{"compound": "1T-HfS2", "space_group": "P-3m1, No. 164", "system": "-4.5% strain along [11-20], no Poisson relaxation", "method": "r2SCAN+D3(BJ)", "mean distance to the nearest neighbour [Å]": 2.506, "shortest distance from S to its first shell of neighbours [Å]": 2.506, "longest distance from S to its first shell of neighbours [Å]": 2.537}
{"compound": "tetragonal Co4CuY5", "space_group": "P4/mmm, No. 123", "system": "in the unit cell of Sc5Co4Cu", "method": "r2SCAN", "mean distance to the nearest neighbour [Å]": 2.700, "mean distance from the Y site to its first shell of neighbours [Å]": 2.789}
{"compound": "Au3InSb2", "space_group": "I4/mmm", "system": "+1.8% shear strain between [100] and [001]", "method": "r2SCAN", "mean distance to the nearest neighbour [Å]": 2.782, "shortest distance from Au to its first shell of neighbours [Å]": 2.741, "longest distance from Au to its first shell of neighbours [Å]": 3.014}
{"compound": "orthorhombic CaCoOS", "space_group": "Cmc21, No. 36", "system": "+1.5% shear, axes [010] and [100]", "method": "r2SCAN", "mean distance to the nearest neighbour [Å]": 2.071, "shortest distance from Ca to its first shell of neighbours [Å]": 2.270, "longest distance from Ca to its first shell of neighbours [Å]": 2.277}
{"compound": "orthorhombic ordered Hf0.5Ti0.5PdW", "space_group": "Imm2, No. 44", "system": "+2.25% strain along [010], no Poisson relaxation", "method": "r2SCAN", "mean distance to the nearest neighbour [Å]": 2.702, "shortest distance from Hf to its first shell of neighbours [Å]": 3.032, "longest distance from Hf to its first shell of neighbours [Å]": 3.294}
{"compound": "trigonal Al2CoCuNi", "space_group": "P3m1, No. 156", "system": "+1.5% shear, axes [0001] and [1-100]", "method": "r2SCAN", "mean distance to the nearest neighbour [Å]": 2.377, "shortest distance from Ni to its first shell of neighbours [Å]": 2.319, "longest distance from Ni to its first shell of neighbours [Å]": 2.626}
{"compound": "tetragonal Cl5FFr2GaNa", "space_group": "I4mm, No. 107", "system": "+3.6% shear, axes [110] and [001]", "method": "r2SCAN", "mean distance to the nearest neighbour [Å]": 2.515, "shortest distance from Na to its first shell of neighbours [Å]": 2.380, "longest distance from Na to its first shell of neighbours [Å]": 2.380}
{"compound": "zinc-blende ZnSe", "space_group": "F-43m", "system": "+1% uniaxial strain along [110], other dimensions held", "method": "r2SCAN", "mean distance to the nearest neighbour [Å]": 2.459, "shortest distance from Se to its first shell of neighbours [Å]": 2.459, "longest distance from Se to its first shell of neighbours [Å]": 2.464}
{"compound": "tetragonal ordered Na0.5Li0.5InTe2", "space_group": "I-4, No. 82", "system": "+1.5% shear, axes [001] and [100]", "method": "r2SCAN", "mean distance to the nearest neighbour [Å]": 2.835, "shortest distance from In to its first shell of neighbours [Å]": 2.799, "longest distance from In to its first shell of neighbours [Å]": 2.818}
{"compound": "CdNi2Ga", "space_group": "P4/mmm", "system": "on the lattice of MgNi2Ga", "method": "r2SCAN", "mean distance to the nearest neighbour [Å]": 2.500, "mean distance from the Cd site to its 14 nearest neighbours [Å]": 2.796}
{"compound": "cubic HgNi", "space_group": "Pm-3m, No. 221", "system": "ε_biax = -2.25% in the (001) plane, all other strains zero", "method": "r2SCAN", "mean distance to the nearest neighbour [Å]": 2.653, "shortest distance from Hg to its first shell of neighbours [Å]": 2.653, "longest distance from Hg to its first shell of neighbours [Å]": 2.653}
{"compound": "RuGa2", "space_group": "Fddd", "system": "+2% biaxial strain in the (100) plane, other dimensions held", "method": "r2SCAN", "mean distance to the nearest neighbour [Å]": 2.598, "shortest distance from Ru to its first shell of neighbours [Å]": 2.598, "longest distance from Ru to its first shell of neighbours [Å]": 2.762}